Calculations on the reaction Mo(C6H6)(C6H6·H)* + H2 → MoH(C6H6)* + C6H6·H2 on amorphous SiO2 with 4.1 OH per nm², carrying the product of O-H* + Mo(C6H6)2 → O-Mo(C6H6)(C6H6·H)* (1.45 nm² supercell) with HSE06-D3(BJ)//r²SCAN+rVV10 (remark: not checked against measurements; a lower path may exist; one patch of a glass that a learned potential made; the precursor's own reaction is doubtful; the saddle covers only part of the step; the slab has a lower form) yield an activation barrier (from the adsorbed state) of 0.91 eV and a transition-state energy (relative to the separated reactants) of 0.80 eV.

Calculations on the reaction GaCH3(g) + H* → GaH(CH3)* (insertion in a surface bond) at a surface Si atom on H:Si(001)-2×1 (2.36 nm² supercell) with HSE06-D3(BJ)//r²SCAN+rVV10 with a ωB97M-V cluster correction (remark: not checked against measurements) yield an activation barrier (from the adsorbed state) of 0.93 eV, a transition-state energy (relative to the separated reactants) of 0.44 eV and a reverse barrier of 1.54 eV.